* TiGe2O6 [C222, #21]: HSE06 hybrid DFT theoretical minimum direct band gap 6.003 eV
* MnCoAs6P2 [P-31c, #163]: DFT (PBE) theoretical k-mesh bandgap (can be wider than the actual bandgap, values under 0.1 eV given as 0) 0.00 eV